compound, symmetry, theory, product of resistivity and electron mean free path along the c direction [10⁻¹⁶ Ω m²]
YNi2Si2, "I4/mmm, tetragonal", PBEsol, 7.658